{"compound": "strontium-doped HfO2 in the polar Pca2_1 phase, Sr on 3.12% of cation sites with compensating V_O on 1.56% of O sites", "system": "(001) film, equibiaxial strain +1%, one SQS realization, cell contents Hf31SrO63", "method": "r2SCAN+rVV10", "cell volume divided by the number of cation sites [Å3]": 33.83, "d_polar, anion average, referenced to fluorite sites [Å]": 0.272, "σ∥ (mean in-plane stress, tensile positive) [GPa]": 4.4}
{"compound": "TaN(10-11) surface reaction HN(CH3)2* → N(CH3)2* + H* (ε phase, N-terminated slab)", "method": "rev-vdW-DF2", "remark": "not checked against measurements", "reaction energy for separately adsorbed reactants and products [eV]": -0.88}
{"compound": "α-quartz O2Si", "system": "aluminum–fluorine complex (Al_Si–F_i), charge -1, spin 1/2, about C1 symmetry, nucleus: Si with 4 O at 1.63 to 1.70 Å and 1 F at 1.75 Å, 1.7 Å from the atom with the most spin", "method": "DFT-HSE06", "spin-up minus spin-down electron count in the atom's Voronoi cell [electrons]": -0.013, "atomic s spin population ρs (PAW sphere) [electrons]": -0.003, "site-projected net spin of p character (PAW sphere) [electrons]": -0.007, "atomic d spin population ρd (PAW sphere) [electrons]": -0.004}
{"compound": "amorphous mixed oxide of indium, gallium and zinc in the atomic proportions 4:1:1", "system": "O atom (bonded to 2 In and 1 Ga; 3.87 Å from the defect) at an O vacancy (charge +2; the missing O was bonded to 4 In; nearest metals In at 2.2 Å, In at 2.2 Å, In at 2.7 Å, In at 3.4 Å and In at 3.7 Å)", "method": "DFT-r2SCAN", "remark": "not checked against measurements; a learned potential made the glass; includes a lasting rearrangement of the glass; without the cell's charged background, about 0.2 eV higher per unit of positive charge; with the core hole its sign may differ", "initial-state O 1s core-level shift (CLS) from the mean O binding energy in the defect-free film [eV]": -0.36, "ΔEB(O 1s, initial state) with respect to the same site in the defect-free cell [eV]": -0.12}
{"compound": "aqueous cleavage of the Si-B bond of SiH2(OH)-BH3⁻ (a cluster model of boron-doped silicon) by OH⁻", "system": "extra explicit H2O: 3, etchant: 1 mol/L, pathway: direct, no adduct", "method": "r2SCAN-D4/SMD//B3LYP-D4", "remark": "this method missed its lab check; continuum solvation is poor at so high a charge", "Gibbs free energy of association of the separated reactants into the reactant complex at 25 °C [kJ mol⁻¹]": 16.8, "ΔG(TS1) vs. separated reactants (H transfer, 25 °C) [kJ mol⁻¹]": 135.9, "relative Gibbs energy of the intermediate (bond unbroken, 25 °C, separated reactants = 0) [kJ mol⁻¹]": 63.9, "Gibbs energy of the second transition state relative to the separated reactants (Si-O forms, Si-B breaks and H transfer, 25 °C) [kJ/mol]": 78.4, "free energy of the product complex with respect to the isolated reactants at 25 °C [kJ mol⁻¹]": -100.7}
{"compound": "the reaction Si2H6* + F* → SiH3SiH2* + HF* on Si-terminated tetragonal WSi2(112)", "method": "r2SCAN+rVV10//rev-vdW-DF2", "remark": "the same calculation in rev-vdW-DF2 missed its lab check", "activation energy relative to the separately adsorbed reactants [eV]": 2.01}
{"compound": "amorphous TiO2 with 4.1 OH per nm²", "system": "MoCl5 adsorbed on a full inhibitor layer of 3-hexyne (bound by hexyne + H* → C6H11*; 2.7 per nm²), less one molecule per cell,, 1.46 nm² cell", "method": "rev-vdW-DF2//r2SCAN+rVV10", "remark": "not checked against measurements; one patch of a glass that a learned potential made", "adsorption energy for molecular (undissociated) adsorption, negative if favourable [eV]": -1.16}
{"compound": "aqueous H2O2 etch step on an oxidized Zr nitride surface (cluster ZrF3-NHZr(OH)3, Zr-N bond broken, O-O bond kept)", "system": "3 additional explicit water molecules, 1 M etchant, pathway in which the metal first binds the incoming group", "method": "ωB97M-V/C-PCM//B3LYP-D4", "remark": "this method missed its lab check; includes the metal's uptake of water; the metal may hold too few waters; forms with a further bridge, which can be much lower, were left out", "Gibbs free energy of association of the separated reactants into the reactant complex at 25 °C [kJ mol⁻¹]": -183.7, "G_rel of the 1st TS (forming Zr–O bond, 25 °C, zero at separated reactants) [kJ mol⁻¹]": -152.7, "relative free energy ΔG of IM1 at 25 °C (bond still intact, new ligand other than water at the metal centre, separated reactants taken as zero) [kJ mol⁻¹]": -173.6, "ΔG of the second intermediate vs. separated reactants (bond intact, new ligand other than H2O on the metal, 25 °C) [kJ mol⁻¹]": -191.2, "Gibbs energy of the third transition state relative to the separated reactants (Zr-O forms and Zr-N breaks, 25 °C) [kJ/mol]": -137.4, "free energy of the product complex with respect to the isolated reactants at 25 °C [kJ mol⁻¹]": -217.8}
{"compound": "orthorhombic HfO2(100) on amorphous SiO2", "system": "model's 38 O atoms bonded to three Hf in the orthorhombic HfO2 in a stack", "method": "PBEsol on HSE06 geometries", "remark": "atoms' shifts narrowly missed their lab check; one small model of the interface", "mean initial-state O 1s binding-energy shift (relative to the mean line inside the orthorhombic HfO2) [eV]": -0.16, "lowest initial-state O 1s binding-energy shift (relative to the mean line inside the orthorhombic HfO2) [eV]": -0.47, "highest initial-state O 1s binding-energy shift (relative to the mean line inside the orthorhombic HfO2) [eV]": 0.17}
{"compound": "H interstitial in amorphous In-Ga-O (In:Ga = 2:1)", "system": "EF at the CBM, referenced to ½H2", "method": "DFT-r2SCAN", "remark": "a learned potential made the glass; not checked against measurements", "standard deviation among samples of the formation energy at the energetically most favorable site, charge +1 [eV]": 0.09, "standard deviation across samples of the formation energy at the most stable site in charge state -1 (hydride only for charge -1) [eV]": 0.21}
{"compound": "single uncharged rhodium atom in free space", "system": "unrestricted Kohn–Sham, lowest solution located", "method": "scalar-relativistic r2SCAN", "net number of unpaired spins": 3, "highest occupied orbital energy [eV]": -4.94}
{"compound": "a-InGaZnO4:H_i", "system": "N = 168 atoms, sample 3, EF − E_CBM = 0, with respect to ½H2", "method": "HISS", "remark": "a learned potential made the glass; not checked against measurements", "formation energy at the most stable site in charge state +1 [eV]": -1.14, "E_form at the most stable site (q = -1, hydride only for q = -1) [eV]": 0.09}
{"compound": "Al2Me6 adsorbed on bare Cu(111)", "system": "molecular adsorbate, areal density 1.14 nm⁻²", "method": "r2SCAN+rVV10", "shortest nonbonded H···Cu distance between adsorbate H and surface Cu [Å]": 2.42}
{"compound": "Ta substituting for Mo at the (112)[1-10] symmetric tilt grain boundary in C11b MoSi2", "system": "most stable site, one solute atom per 0.82 nm²", "method": "DFT-r2SCAN", "distance from the Ta solute to the nearest Si atom [Å]": 2.60, "distance from the Ta solute to the nearest Mo atom [Å]": 3.38, "atoms-in-molecules (AIM) charge of the Ta solute atom [e]": 1.02, "Voronoi atomic volume of segregated Ta [Å3]": 15.9}
{"compound": "an intermediate of the gas-phase ligand exchange ScCl3 + Al(C2H5)3 → Sc(C2H5)Cl2 + Al(C2H5)2Cl", "system": "singlet, with both the old and the new bonds", "method": "PW6B95-D3(BJ)//ωB97X-D3(BJ)", "remark": "not checked against measurements", "H(298 K) − ΣH(free reactants, 298 K) [kJ mol⁻¹]": -157.2}
{"compound": "thermal atomic layer deposition of Rh on Rh(111) using [RhCl(CO)2]2, O2 and CH3OH, pulsed in that order", "system": "doses: 10 Pa for 2 s then 100 Pa for 10 s then 100 Pa for 10 s, with 5 s purges", "method": "a mean-field microkinetic model on optB88-vdW//rev-vdW-DF2 (worse than guessing on published processes)", "remark": "this model missed its lab check; the model has no sink for the precursor's carbon, so any that stays limits growth; no growth of Rh, with solid RhO2 favoured; that may be false, as this functional puts deposition too far uphill", "net Rh GPC at 100 °C [atoms/nm²]": 0.00}